Q: What does PBEsol give for the neutral Zn_Ir defect in tetragonal Ir1 Pd1 Sn1 Zn1 (I-4m2) (32-atom supercell)?
A: The electronic DOS in a window of about ±0.4 eV centered on the Fermi energy is 0.419 states/eV per atom.

Task: estimate the HISS result for a film, in (110) orientation, of ordered Mg0.5Zn0.5Te (thickness ≈ 11 Å).
Answer: calculated E_g (direct) 3.333 eV

Q: What does HSE06 give for a neutral Nb-on-Ge antisite in Ti3Nb2Ge3 (P63/mcm) (32-atom cell, from the pure elements) (remark: doubtful: it includes the strain energy of another functional's geometry)?
A: The defect formation energy is 3.07 eV.

Task: estimate the PBEsol result for the Bi_Sn defect in monoclinic Ag1 Au7 In2 Sn2 (C2/m) (substitution level 1/4) (remark: doubtful).
Answer: electronic DOS in a window of about ±0.4 eV centered on the Fermi energy 0.341 states/eV per atom